Computed values

Hf₄N₃ (space group R-3m), +3% equibiaxial strain in (0001) by TM → DOS within ~0.2 eV of E_F 0.340 states/eV per atom
TaV₂Cr₄Mo (space group Pmmm) by LAK → DOS within ~0.2 eV of E_F 0.665 states/eV per atom
Ta₂W₃Co₄ (space group P-3m1) by DFT (LDA) (remark: doubtful) → DOS within ~0.2 eV of E_F 1.210 states/eV per atom, degree of spin polarisation around E_F 3.87 %, largest atomic spin magnetic moment 1.039 μ_B
V₅Se₂ (space group I4/mmm), in the Nb₅Se₂ lattice by r2SCAN+D3(BJ) → DOS within ~0.2 eV of E_F 1.115 states/eV per atom
Sc₂Pd₂Pb (space group P4/mbm), +3% equibiaxial strain in (110) by HSE03 → DOS within ~0.2 eV of E_F 0.490 states/eV per atom, average in-plane normal stress (+ tensile, − compressive) 3.534 GPa
ScMnPt4 (space group F-43m) by DFT (r2SCAN) → DOS within ~0.2 eV of E_F 0.557 states/eV per atom, degree of spin polarisation around E_F -33.46 %, largest atomic spin magnetic moment 4.357 μ_B
CaTi2In4 (space group I4/mmm) by OFR2 → DOS within ~0.2 eV of E_F 0.871 states/eV per atom
Mg4HfAg5 (space group P4/mmm) by DFT (r2SCAN) → DOS within ~0.2 eV of E_F 0.455 states/eV per atom